DFT results

r²SCAN gives In4AlGaP2As4 in Cm (+0.75% biaxial strain in the (001) plane) a ΔE vs. the undeformed cell of 1.277 meV per atom and a mean in-plane stress σ$_∥$ (positive = tensile) of 1.051 GPa. r²SCAN gives Cd$_3$Hg$_2$S$_4$Te in Imm2 (under biaxial strain of -3% in the (100) plane) a ΔE vs. the undeformed cell of 11.97 meV per atom and a mean in-plane stress σ$_∥$ (positive = tensile) of -2.299 GPa. PBEsol gives α-tellurium dioxide in P4$_1$2$_1$2 (+1.2% axial strain in the [100] direction) a ΔE vs. the undeformed cell of 0.181 meV per atom and a σ$_{uniaxial}$ (tensile > 0) of 0.342 GPa. mBEEF predicts that ScGaAl2N4 in P3m1 (-0.5% uniaxial strain along [0001]) has a ΔE vs. the undeformed cell of 0.287 meV per atom and a σ$_{uniaxial}$ (tensile > 0) of -1.258 GPa. PBEsol gives Ag3AlGa2O6 in C2/m (-1% uniaxial strain along [001]) a ΔE vs. the undeformed cell of 0.630 meV per atom and a σ$_{uniaxial}$ (tensile > 0) of -1.723 GPa. PBEsol gives 9R-barium ruthenate (-2.4% axial strain in the [11$\bar{2}$0] direction) a ΔE vs. the undeformed cell of 3.720 meV per atom and a σ$_{uniaxial}$ (tensile > 0) of -3.703 GPa. rVV10 gives SrBi$_2$O$_4$ in C2/m (uniaxially strained by +2% along [001], zero transverse strain) a ΔE vs. the undeformed cell of 0.895 meV per atom and a σ$_{uniaxial}$ (tensile > 0) of 0.742 GPa. PBEsol gives KNbO3 in Amm2 (-1.6% biaxial strain in the (010) plane) a ΔE vs. the undeformed cell of 7.197 meV per atom and a mean in-plane stress σ$_∥$ (positive = tensile) of -5.743 GPa. MACE-MPA-0 (machine-learned potential) predicts that MgYIr2Ga2 in P-3m1 (+2% biaxial strain in the (0001) plane, other dimensions held) has a ΔE vs. the undeformed cell of 12.68 meV per atom and a mean in-plane stress σ$_∥$ (positive = tensile) of 5.434 GPa. rigid-ion Morse (force field) predicts that Sr$_3$CaO$_4$ in Pm$\bar{3}$m (-0.5% axial strain in the [001] direction) has a ΔE vs. the undeformed cell of 0.229 meV per atom and a σ$_{uniaxial}$ (tensile > 0) of -0.914 GPa. HSE06 predicts that Si$_7$C in Pmm2 (-0.8% axial strain in the [100] direction) has a ΔE vs. the undeformed cell of 0.943 meV per atom and a σ$_{uniaxial}$ (tensile > 0) of -0.676 GPa. EAM (force field) predicts that TaPd in P4/nmm (under biaxial strain of -3% in the (001) plane) (remark: doubtful: it relaxed to a cell whose proportions differ from the given one's by over 8%) has a ΔE vs. the undeformed cell of 7.433 meV per atom and a mean in-plane stress σ$_∥$ (positive = tensile) of -2.123 GPa. PBEsol predicts that Al2In2PAsSb2 in Cm (-1% uniaxial strain along [100]) has a ΔE vs. the undeformed cell of 0.783 meV per atom and a σ$_{uniaxial}$ (tensile > 0) of -0.904 GPa. PET-OMAD-S (machine-learned potential) predicts that Ge$_{13}$C in I$\bar{4}$m2 (under biaxial strain of +2% in the (001) plane) has a ΔE vs. the undeformed cell of 5.895 meV per atom and a mean in-plane stress σ$_∥$ (positive = tensile) of 2.240 GPa. PBEsol predicts that In$_4$As$_2$PSb in I$\bar{4}$ ((001) in-plane biaxial strain of +2%, no out-of-plane cell relaxation) has a ΔE vs. the undeformed cell of 8.175 meV per atom and a mean in-plane stress σ$_∥$ (positive = tensile) of 2.168 GPa. r²SCAN predicts that TiSiC2 in P63mc (-4.5% biaxial strain in the (10-10) plane) has a ΔE vs. the undeformed cell of 55.08 meV per atom and a mean in-plane stress σ$_∥$ (positive = tensile) of -17.08 GPa.